DFT results

Compound; Space group; Case; Theory; Remark; Change in relaxed ideal work of fracture per Au atom (energy at the new surface minus that in the bulk, negative if embrittling) [eV]; Relative change in relaxed work of separation with respect to the pure crystal [%]
hexagonal Co; #194; cleavage through a sheet of Au on Co sites in the (0001) plane, Γ_Au = 4.78 nm⁻² (1 per 4 primitive 2D cells), cell charge q = 0, cleaved between atomic planes spaced by 1.98 Å; r2SCAN on rescaled PBEsol geometries; the same calculation in PBEsol missed its lab check; -1.25; -21.7